Relaxed structures from a DFT study of SiH2I adsorbed on Si-terminated tetragonal WSi2(112) precovered with 14.5 F per nm²

They can include metastable forms and reference structures, such as a clean host or a free molecule. Learned potentials proposed many of the starting structures, and made any amorphous part.

A slab (F18H2ISi61W24), relaxed in rev-vdW-DF2 with the first 48 atoms held:
106
Lattice="12.8777 0 0 -3.2607 9.6582 0 0 0 25" pbc="T T F"
Si 3.079 3.092 6
Si 9.518 3.092 6
Si -0.154 6.311 6
Si 6.285 6.311 6
Si 3.051 9.531 6
Si 9.49 9.531 6
Si 5.51 2.3 6.67
Si 11.949 2.3 6.67
Si 2.276 5.519 6.67
Si 8.715 5.519 6.67
Si -0.957 8.739 6.67
Si 5.482 8.739 6.67
W 1.479 1.485 7.322
W 7.918 1.485 7.322
W 4.685 4.705 7.322
W 11.124 4.705 7.322
W 1.451 7.924 7.322
W 7.89 7.924 7.322
Si 3.887 0.671 7.973
Si 10.326 0.671 7.973
Si 0.654 3.89 7.973
Si 7.093 3.89 7.973
Si 3.86 7.109 7.973
Si 10.299 7.109 7.973
Si 3.085 3.098 8.643
Si 9.524 3.098 8.643
Si -0.148 6.317 8.643
Si 6.29 6.317 8.643
Si 3.057 9.537 8.643
Si 9.496 9.537 8.643
W 5.493 2.283 9.294
W 11.932 2.283 9.294
W 2.26 5.503 9.294
W 8.699 5.503 9.294
W -0.973 8.722 9.294
W 5.465 8.722 9.294
Si 1.462 1.468 9.946
Si 7.901 1.468 9.946
Si 4.668 4.688 9.946
Si 11.107 4.688 9.946
Si 1.435 7.907 9.946
Si 7.874 7.907 9.946
Si 3.893 0.676 10.616
Si 10.332 0.676 10.616
Si 0.66 3.896 10.616
Si 7.099 3.896 10.616
Si 3.866 7.115 10.616
Si 10.304 7.115 10.616
W 9.501 3.092 11.223
W -0.182 6.306 11.229
W 6.276 6.296 11.239
W 3.082 3.08 11.268
W 3.045 9.53 11.278
W 9.495 9.521 11.27
Si 5.517 2.268 11.966
Si 2.212 5.518 12.009
Si -0.93 8.67 12.023
Si 11.852 2.292 12.061
Si 8.651 5.478 12.075
Si 5.467 8.657 12.136
Si 7.961 1.504 12.494
Si 4.71 4.693 12.543
Si 11.09 4.72 12.471
Si 1.433 7.906 12.502
Si 7.943 7.931 12.545
Si 1.45 1.399 12.585
W 3.846 7.062 13.147
W 10.307 0.636 13.172
W 3.967 0.72 13.178
W 0.672 3.931 13.229
W 10.365 7.163 13.236
W 7.072 3.889 13.258
Si 2.917 2.869 13.779
Si 2.857 9.204 13.941
Si 9.424 9.569 13.871
Si -0.792 5.573 14.418
Si 9.071 2.318 14.541
Si 5.703 5.867 14.465
Si 5.664 2.237 14.684
F 2.938 0.009 15.044
F 6.908 0.713 14.992
Si 0.155 2.143 14.982
F 9.247 6.315 15.029
Si 1.865 4.897 15.133
Si 8.387 4.862 15.075
F 2.738 6.308 15.06
F 6.899 7.26 15.146
Si -1.141 8.204 15.085
F 9.886 3.946 15.157
F 3.327 3.91 15.332
F 0.294 7.373 15.347
Si 6.753 9.021 15.322
F 11.781 2.289 15.987
F -1.147 5.385 15.982
F 5.314 5.493 15.999
F 1.343 1.874 16.067
F 8.695 2.057 16.099
F 5.423 8.93 16.208
F 7.924 9.131 16.419
F -1.792 8.276 16.533
F 8.024 4.888 16.623
F 1.452 4.907 16.665
Si 5.306 2.191 17.062
H 4.021 2.809 17.478
H 6.473 2.823 17.734
I 1.967 9.464 17.704

A slab (F18H2ISi61W24), relaxed in rev-vdW-DF2 with the first 48 atoms held:
106
Lattice="12.8777 0 0 -3.2607 9.6582 0 0 0 25" pbc="T T F"
Si 3.079 3.092 6
Si 9.518 3.092 6
Si -0.154 6.311 6
Si 6.285 6.311 6
Si 3.051 9.531 6
Si 9.49 9.531 6
Si 5.51 2.3 6.67
Si 11.949 2.3 6.67
Si 2.276 5.519 6.67
Si 8.715 5.519 6.67
Si -0.957 8.739 6.67
Si 5.482 8.739 6.67
W 1.479 1.485 7.322
W 7.918 1.485 7.322
W 4.685 4.705 7.322
W 11.124 4.705 7.322
W 1.451 7.924 7.322
W 7.89 7.924 7.322
Si 3.887 0.671 7.973
Si 10.326 0.671 7.973
Si 0.654 3.89 7.973
Si 7.093 3.89 7.973
Si 3.86 7.109 7.973
Si 10.299 7.109 7.973
Si 3.085 3.098 8.643
Si 9.524 3.098 8.643
Si -0.148 6.317 8.643
Si 6.29 6.317 8.643
Si 3.057 9.537 8.643
Si 9.496 9.537 8.643
W 5.493 2.283 9.294
W 11.932 2.283 9.294
W 2.26 5.503 9.294
W 8.699 5.503 9.294
W -0.973 8.722 9.294
W 5.465 8.722 9.294
Si 1.462 1.468 9.946
Si 7.901 1.468 9.946
Si 4.668 4.688 9.946
Si 11.107 4.688 9.946
Si 1.435 7.907 9.946
Si 7.874 7.907 9.946
Si 3.893 0.676 10.616
Si 10.332 0.676 10.616
Si 0.66 3.896 10.616
Si 7.099 3.896 10.616
Si 3.866 7.115 10.616
Si 10.304 7.115 10.616
W -0.179 6.301 11.229
W 6.268 6.301 11.238
W 3.078 3.076 11.27
W 9.503 3.105 11.284
W 3.039 9.528 11.277
W 9.499 9.514 11.274
Si 5.506 2.275 11.964
Si 11.893 2.265 12.025
Si 2.206 5.515 12.015
Si -0.926 8.664 12.028
Si 8.633 5.533 12.063
Si 5.482 8.649 12.16
Si 7.923 1.445 12.482
Si 4.697 4.7 12.527
Si 11.097 4.72 12.468
Si 1.438 7.907 12.507
Si 1.462 1.386 12.575
Si 7.934 7.946 12.603
W 3.983 0.713 13.184
W 10.319 0.678 13.168
W 0.675 3.905 13.23
W 7.074 3.901 13.223
W 3.839 7.069 13.156
W 10.382 7.144 13.245
Si 2.927 2.851 13.788
Si 9.378 9.509 13.89
Si 9.247 2.771 13.979
Si 2.866 9.207 13.984
Si -0.814 5.511 14.441
Si 5.595 5.838 14.506
Si 5.745 2.229 14.678
F 7.013 0.781 14.966
Si 0.2 2.111 14.986
F -0.295 9.632 15.04
Si 1.845 4.871 15.139
Si 8.072 5.174 15.092
F 9.388 6.217 15.071
F 2.72 6.279 15.067
Si -1.111 8.168 15.098
F 9.986 3.671 15.15
F 7.083 6.679 15.226
F 3.298 3.847 15.338
F 0.31 7.338 15.389
Si 9.842 0.113 15.648
F 5.476 8.619 15.909
F 1.438 1.821 16.011
F -1.156 5.325 16.002
F 5.176 5.362 16.007
F 11.896 2.23 16.065
F -1.78 8.263 16.536
F 7.864 9.211 16.455
F 9.272 1.311 16.569
F 8.044 4.781 16.63
F 1.446 4.87 16.674
Si 5.394 2.164 17.049
H 4.131 2.795 17.511
I 2.05 9.414 17.616
H 6.594 2.743 17.712

A slab (F18H2ISi61W24), relaxed in rev-vdW-DF2 with the first 48 atoms held:
106
Lattice="12.8777 0 0 -3.2607 9.6582 0 0 0 25" pbc="T T F"
Si 3.079 3.092 6
Si 9.518 3.092 6
Si -0.154 6.311 6
Si 6.285 6.311 6
Si 3.051 9.531 6
Si 9.49 9.531 6
Si 5.51 2.3 6.67
Si 11.949 2.3 6.67
Si 2.276 5.519 6.67
Si 8.715 5.519 6.67
Si -0.957 8.739 6.67
Si 5.482 8.739 6.67
W 1.479 1.485 7.322
W 7.918 1.485 7.322
W 4.685 4.705 7.322
W 11.124 4.705 7.322
W 1.451 7.924 7.322
W 7.89 7.924 7.322
Si 3.887 0.671 7.973
Si 10.326 0.671 7.973
Si 0.654 3.89 7.973
Si 7.093 3.89 7.973
Si 3.86 7.109 7.973
Si 10.299 7.109 7.973
Si 3.085 3.098 8.643
Si 9.524 3.098 8.643
Si -0.148 6.317 8.643
Si 6.29 6.317 8.643
Si 3.057 9.537 8.643
Si 9.496 9.537 8.643
W 5.493 2.283 9.294
W 11.932 2.283 9.294
W 2.26 5.503 9.294
W 8.699 5.503 9.294
W -0.973 8.722 9.294
W 5.465 8.722 9.294
Si 1.462 1.468 9.946
Si 7.901 1.468 9.946
Si 4.668 4.688 9.946
Si 11.107 4.688 9.946
Si 1.435 7.907 9.946
Si 7.874 7.907 9.946
Si 3.893 0.676 10.616
Si 10.332 0.676 10.616
Si 0.66 3.896 10.616
Si 7.099 3.896 10.616
Si 3.866 7.115 10.616
Si 10.304 7.115 10.616
W 3.058 3.092 11.229
W 9.509 3.08 11.229
W -0.166 6.31 11.237
W 6.282 6.283 11.242
W 3.046 9.533 11.293
W 9.488 9.531 11.267
Si 5.502 2.265 11.946
Si 2.222 5.545 12.039
Si 5.477 8.647 12.015
Si -0.96 8.697 12.017
Si 11.872 2.307 12.087
Si 8.66 5.46 12.066
Si 7.928 1.481 12.501
Si 11.113 4.722 12.479
Si 1.425 7.918 12.533
Si 7.956 7.913 12.516
Si 1.459 1.472 12.644
Si 4.646 4.673 12.556
W 10.287 0.61 13.144
W 3.89 0.73 13.111
W 7.111 3.842 13.234
W 3.89 7.098 13.223
W 10.358 7.161 13.216
W 0.701 3.956 13.289
Si 3.079 3.077 13.757
Si 2.725 9.372 13.879
Si 9.4 9.565 13.869
Si -0.778 5.615 14.421
Si 5.801 5.642 14.406
Si 9.001 2.232 14.527
Si 5.295 2.57 14.645
F 2.866 0.079 14.995
Si 0.166 2.151 15.015
F 9.278 6.248 15.008
F 6.97 7.131 14.95
Si -1.179 8.256 15.049
Si 6.426 8.821 15.033
Si 8.449 4.784 15.06
F 2.819 6.286 15.06
F 4.882 8.128 15.098
F 6.669 0.288 15.249
F 9.88 3.843 15.235
F 0.27 7.466 15.308
Si 1.857 4.917 15.376
F -1.27 5.447 15.946
F 5.333 5.497 15.946
F 11.74 2.216 15.963
F 1.289 1.817 16.131
F 8.622 1.863 16.054
F 2.942 4.001 16.163
F -1.842 8.318 16.495
F 7.996 4.856 16.586
F 6.745 9.028 16.574
F 1.113 5.451 16.683
Si 5.385 2.431 17.064
H 6.83 2.436 17.388
H 4.693 3.565 17.719
I 4.452 0.339 17.953

A slab (F18H2ISi61W24), relaxed in rev-vdW-DF2 with the first 48 atoms held:
106
Lattice="12.8777 0 0 -3.2607 9.6582 0 0 0 25" pbc="T T F"
Si 3.079 3.092 6
Si 9.518 3.092 6
Si -0.154 6.311 6
Si 6.285 6.311 6
Si 3.051 9.531 6
Si 9.49 9.531 6
Si 5.51 2.3 6.67
Si 11.949 2.3 6.67
Si 2.276 5.519 6.67
Si 8.715 5.519 6.67
Si -0.957 8.739 6.67
Si 5.482 8.739 6.67
W 1.479 1.485 7.322
W 7.918 1.485 7.322
W 4.685 4.705 7.322
W 11.124 4.705 7.322
W 1.451 7.924 7.322
W 7.89 7.924 7.322
Si 3.887 0.671 7.973
Si 10.326 0.671 7.973
Si 0.654 3.89 7.973
Si 7.093 3.89 7.973
Si 3.86 7.109 7.973
Si 10.299 7.109 7.973
Si 3.085 3.098 8.643
Si 9.524 3.098 8.643
Si -0.148 6.317 8.643
Si 6.29 6.317 8.643
Si 3.057 9.537 8.643
Si 9.496 9.537 8.643
W 5.493 2.283 9.294
W 11.932 2.283 9.294
W 2.26 5.503 9.294
W 8.699 5.503 9.294
W -0.973 8.722 9.294
W 5.465 8.722 9.294
Si 1.462 1.468 9.946
Si 7.901 1.468 9.946
Si 4.668 4.688 9.946
Si 11.107 4.688 9.946
Si 1.435 7.907 9.946
Si 7.874 7.907 9.946
Si 3.893 0.676 10.616
Si 10.332 0.676 10.616
Si 0.66 3.896 10.616
Si 7.099 3.896 10.616
Si 3.866 7.115 10.616
Si 10.304 7.115 10.616
W 3.064 3.067 11.215
W -0.178 6.305 11.229
W 6.264 6.297 11.235
W 9.518 3.1 11.279
W 3.034 9.533 11.273
W 9.501 9.527 11.268
Si 5.508 2.281 11.938
Si 11.921 2.28 12.041
Si 2.214 5.522 12.006
Si -0.934 8.678 12.024
Si 8.636 5.533 12.053
Si 5.478 8.652 12.156
Si 7.902 1.443 12.475
Si 11.116 4.716 12.492
Si 1.437 7.926 12.522
Si 1.508 1.44 12.627
Si 4.665 4.685 12.629
Si 7.929 7.952 12.606
W 3.978 0.706 13.158
W 10.326 0.687 13.172
W 7.091 3.893 13.198
W 3.824 7.077 13.161
W 10.362 7.152 13.224
W 0.717 3.918 13.259
Si 3.108 3.049 13.718
Si 9.213 2.717 13.949
Si 9.378 9.519 13.869
Si 2.87 9.246 14.04
Si -0.744 5.599 14.418
Si 5.724 5.949 14.513
Si 5.487 2.436 14.598
F 7.094 0.662 14.921
F 2.942 0.006 15.021
Si 0.162 2.15 14.986
F 2.76 6.226 15.046
F 9.303 6.235 15.034
F 6.971 6.955 14.959
Si 8.281 4.903 15.107
Si -1.17 8.219 15.055
F 9.722 3.807 15.317
Si 1.881 4.826 15.346
F 0.253 7.33 15.277
Si 9.82 0.116 15.672
F -1.265 5.36 15.922
F 11.775 2.353 15.959
F 3.031 3.903 16.048
F 5.255 5.421 15.971
F 5.46 8.654 16.038
F 1.283 1.736 16.08
F 9.278 1.365 16.549
F -1.778 8.279 16.52
F 7.877 9.274 16.462
F 7.914 4.918 16.651
F 1.145 5.261 16.694
Si 5.536 2.113 16.981
H 6.908 2.492 17.41
I 2.02 9.344 17.432
H 4.48 2.824 17.741

A slab (F18Si60W24), relaxed in rev-vdW-DF2 with the first 48 atoms held:
102
Lattice="12.8777 0 0 -3.2607 9.6582 0 0 0 25" pbc="T T F"
Si 3.079 3.092 6
Si 9.518 3.092 6
Si -0.154 6.311 6
Si 6.285 6.311 6
Si 3.051 9.531 6
Si 9.49 9.531 6
Si 5.51 2.3 6.67
Si 11.949 2.3 6.67
Si 2.276 5.519 6.67
Si 8.715 5.519 6.67
Si -0.957 8.739 6.67
Si 5.482 8.739 6.67
W 1.479 1.485 7.322
W 7.918 1.485 7.322
W 4.685 4.705 7.322
W 11.124 4.705 7.322
W 1.451 7.924 7.322
W 7.89 7.924 7.322
Si 3.887 0.671 7.973
Si 10.326 0.671 7.973
Si 0.654 3.89 7.973
Si 7.093 3.89 7.973
Si 3.86 7.109 7.973
Si 10.299 7.109 7.973
Si 3.085 3.098 8.643
Si 9.524 3.098 8.643
Si -0.148 6.317 8.643
Si 6.29 6.317 8.643
Si 3.057 9.537 8.643
Si 9.496 9.537 8.643
W 5.493 2.283 9.294
W 11.932 2.283 9.294
W 2.26 5.503 9.294
W 8.699 5.503 9.294
W -0.973 8.722 9.294
W 5.465 8.722 9.294
Si 1.462 1.468 9.946
Si 7.901 1.468 9.946
Si 4.668 4.688 9.946
Si 11.107 4.688 9.946
Si 1.435 7.907 9.946
Si 7.874 7.907 9.946
Si 3.893 0.676 10.616
Si 10.332 0.676 10.616
Si 0.66 3.896 10.616
Si 7.099 3.896 10.616
Si 3.866 7.115 10.616
Si 10.304 7.115 10.616
W -0.168 6.303 11.243
W 6.271 6.295 11.233
W 3.032 9.529 11.237
W 3.081 3.082 11.276
W 9.493 3.097 11.306
W 9.502 9.512 11.274
Si 5.499 2.287 11.887
Si 11.893 2.262 12.03
Si 2.214 5.53 12.023
Si -0.93 8.668 12.017
Si 8.637 5.531 12.064
Si 5.493 8.639 12.101
Si 4.695 4.703 12.509
Si 11.098 4.72 12.471
Si 1.471 7.97 12.546
Si 1.455 1.389 12.593
Si 7.872 1.366 12.605
Si 7.936 7.941 12.606
W 3.957 0.739 13.157
W 10.313 0.663 13.153
W 0.684 3.911 13.235
W 7.079 3.878 13.226
W 3.874 7.065 13.174
W 10.392 7.147 13.249
Si 2.934 2.867 13.809
Si 2.999 9.326 13.872
Si 9.376 9.518 13.895
Si 9.29 2.78 13.971
Si -0.811 5.508 14.444
Si 5.77 2.155 14.508
Si 5.623 5.771 14.492
Si 0.199 2.109 14.992
F -0.245 9.642 15.029
F 10.005 3.69 15.15
Si 1.865 4.881 15.145
Si 8.088 5.154 15.098
F 9.386 6.221 15.074
F 2.749 6.291 15.053
Si -1.077 8.178 15.099
F 7.072 6.667 15.189
F 3.31 3.826 15.351
F 0.347 7.372 15.41
Si 9.697 0.106 15.583
F 5.328 8.6 15.807
F 1.438 1.822 16.012
F -1.141 5.345 16.009
F 5.168 5.367 15.99
F 5.612 2.04 16.104
F 11.887 2.218 16.061
F 9.02 1.325 16.405
F -1.759 8.3 16.528
F 7.662 9.26 16.497
F 8.046 4.779 16.633
F 1.466 4.895 16.675
